{"formula": "monoclinic ZrO2", "sg": "P21/c", "case": "Si on Zr's site next to a vacancy of O, charge +1, spin 1/2, on the O site with 3 Zr at a mean 2.09 Å, about C1 symmetry, nucleus: Zr with 6 O at 2.03 to 2.29 Å, with the most spin", "xc": "HSE06", "remark": "hardly checked against measurements for such a metal; this charge is never the stable one; the orbital term is left out, and may be large; the isotropic part lacks core polarization", "⁹¹Zr anisotropic hyperfine coupling constant b (A∥ = a + 2b) [MHz]": -16.0}